DFT results

r2SCAN predicts that Ba2ZnAl (P4/mmm) has a density of states within about 0.2 eV of the Fermi level of 0.759 states/eV per atom, a mean Fermi velocity of 3.996 10⁵ m/s, a Drude plasma energy (mean over directions) of 3.501 eV, a Drude plasma energy (in the basal plane) of 3.100 eV, a Drude plasma energy (along c) of 4.189 eV and a resistivity times mean free path, ρλ (mean over directions) of 21.34 10⁻¹⁶ Ω m².

LDA predicts that TiNbRu6 (P4/mmm) has a density of states within about 0.2 eV of the Fermi level of 1.208 states/eV per atom.

vdW-DF-cx gives LaCu2B2C (I4/mmm, no. 139) (keeping the LaIr2B2C lattice) a density of states within about 0.2 eV of the Fermi level of 0.461 states/eV per atom.

WC predicts that LaGaAl (P-6m2, no. 187) has a density of states within about 0.2 eV of the Fermi level of 0.635 states/eV per atom, a mean Fermi velocity of 4.107 10⁵ m/s, a shear modulus (Hill average) of 49.88 GPa, a Young's modulus (Hill average) of 120.4 GPa, an elastic constant C11 of 155.0 GPa and an elastic constant C12 of 40.58 GPa.

HISS predicts that La3Te2S (P-3m1, no. 164) (under 2 GPa) has a density of states within about 0.2 eV of the Fermi level of 0.501 states/eV per atom.

MS2 predicts that tungsten dioxide (Fm-3m, no. 225) has a density of states within about 0.2 eV of the Fermi level of 1.513 states/eV per atom and a mean Fermi velocity of 1.970 10⁵ m/s.

WC gives Ta2WVP4 (P-6m2, no. 187) a density of states within about 0.2 eV of the Fermi level of 0.365 states/eV per atom.

LDA predicts that In3AlN3Sb (Pmm2, no. 25) has a density of states within about 0.2 eV of the Fermi level of 0.143 states/eV per atom.

SG4 gives Ba2IrO4 (I4/mmm, no. 139) (+1% biaxial strain parallel to (110), zero out-of-plane strain) a density of states within about 0.2 eV of the Fermi level of 0.539 states/eV per atom, an energy relative to the unstrained cell of 2.247 meV/atom and a mean in-plane stress, positive in tension of 2.613 GPa.

LDA gives TiCo2In (Fm-3m) a density of states within about 0.2 eV of the Fermi level of 0.717 states/eV per atom, a mean Fermi velocity of 2.549 10⁵ m/s, a spin polarisation near the Fermi level of 28.58 % and a largest spin moment on one atom of 0.487 μB.

LDA gives Ca4Cu (Pm-3m) a density of states within about 0.2 eV of the Fermi level of 0.998 states/eV per atom.

AM05 predicts that YNiSi (P-6m2, no. 187) (keeping the YAuSi lattice) has a density of states within about 0.2 eV of the Fermi level of 0.714 states/eV per atom, a mean Fermi velocity of 3.991 10⁵ m/s and a largest spin moment on one atom of 0.000 μB.

rev-vdW-DF2 gives Zn5AuCu2 (I4/mmm) a density of states within about 0.2 eV of the Fermi level of 0.237 states/eV per atom.

HSE06 gives MnPd5 (Cmmm, no. 65) a density of states within about 0.2 eV of the Fermi level of 0.399 states/eV per atom, a spin polarisation near the Fermi level of -47.11 % and a largest spin moment on one atom of 4.451 μB.

LDA gives PdAuSb2 (P-3m1, no. 164) a density of states within about 0.2 eV of the Fermi level of 0.404 states/eV per atom and a mean Fermi velocity of 7.311 10⁵ m/s.

PBEsol predicts that SrAuSb (P-6m2, no. 187) has a density of states within about 0.2 eV of the Fermi level of 0.203 states/eV per atom.